Computed values

SrTiO3 (space group P4mm), neutral Li interstitial, 40-atom cell | PBE | largest shift of a host atom: 0.418 Å
tin oxide (SnO2) (space group No. 122), H_i (q = 0), supercell of 24 atoms | r2SCAN | largest shift of a host atom: 0.207 Å
sodium bismuth sulfide (NaBiS2) (space group No. 166), S_i (q = 0), supercell of 28 atoms | PBEsol | largest shift of a host atom: 0.872 Å
zirconium tantalum carbide (ZrTaC2) (space group No. 166), H_i (q = 0), supercell of 28 atoms | r2SCAN | largest shift of a host atom: 0.085 Å
ordered Hf0.25Zr0.75O2 (space group No. 121), Zr_i (q = 0), supercell of 24 atoms | PBE | largest shift of a host atom: 0.260 Å
ordered Sn0.5Si0.5O2 (space group No. 141), V_O (q = 0), supercell of 36 atoms | PBE | largest shift of a host atom: 0.525 Å
Na2Sr2CS (space group P-6), neutral C interstitial, 36-atom cell | PBEsol | largest shift of a host atom: 0.343 Å
ordered Sn0.1875Si0.1875Ge0.625 (space group No. 44), H_i (q = 0), supercell of 32 atoms | PBE | largest shift of a host atom: 0.480 Å
SrSiO3 (space group No. 221), O_i (q = 0), supercell of 40 atoms | r2SCAN | largest shift of a host atom: 0.687 Å
Co2NiSi6 (space group P-3m1), neutral Si vacancy (next to 4 Co), 36-atom cell | PBEsol | largest shift of a host atom: 0.125 Å
ordered Si0.5Ge2.5N4 (space group No. 6), H_i (q = 0), supercell of 28 atoms | LDA | largest shift of a host atom: 0.373 Å
yttrium titanium silicide (YTiSi) (space group No. 129), H_i (q = 0), supercell of 24 atoms | PBE | largest shift of a host atom: 0.071 Å
epsilon-Ti2N (space group No. 136), N_i (q = 0), supercell of 24 atoms | PBE | largest shift of a host atom: 0.073 Å
Ge (space group No. 166), Ge_i (q = 0), biaxially strained by +2% in the (111) plane, cell of 32 atoms | PBE | largest shift of a host atom: 0.138 Å
Si (space group R-3m), neutral O interstitial, under -2% of biaxial strain in the (111) plane, 32-atom cell | PBEsol | largest shift of a host atom: 0.415 Å
Na3OCl (space group No. 221), Li_i (q = 0), supercell of 40 atoms | r2SCAN | largest shift of a host atom: 0.484 Å
Y3TlP4 (space group Pm-3m), neutral Y vacancy, 32-atom cell | PBEsol | largest shift of a host atom: 3.109 Å
titanium ruthenium niobium oxide (TiRu2NbO8) (space group No. 65), H_i (q = 0), supercell of 24 atoms | r2SCAN | largest shift of a host atom: 0.296 Å
tantalum oxide (Ta2O5) (space group No. 65), H_i (q = 0), supercell of 28 atoms | PBE | largest shift of a host atom: 0.405 Å
yttrium lutetium chloride (YLuCl6) (space group No. 174), O_i (q = 0), supercell of 24 atoms | r2SCAN | largest shift of a host atom: 0.967 Å
Hf (space group Fm-3m), neutral C interstitial, 27-atom cell | PBE | largest shift of a host atom: 0.050 Å
Ge4N4OS (space group No. 8), Ge_i (q = 0), supercell of 30 atoms | LDA | largest shift of a host atom: 0.638 Å
barium lanthanum aluminum oxide (BaLaAlO4) (space group No. 107), V_O (q = 0) (site 1 of 3), supercell of 35 atoms | PBEsol | largest shift of a host atom: 0.062 Å
Sb2SeTe2 (space group P1), neutral Se interstitial, 30-atom cell | PBE | largest shift of a host atom: 1.043 Å